First-principles data

| compound | symmetry | case | functional | surface energy σ [J/m2] |
|---|---|---|---|---|
| MgRuIrGe | F-43m | (110) surface, 4.3 Å film | DFT (PBEsol) | 1.73 |
| CoNi2Al4 intermetallic | C2/m | (0 0 1) facet, 12.4 Å film | MACE-MPA-0 (machine-learned potential) | 2.02 |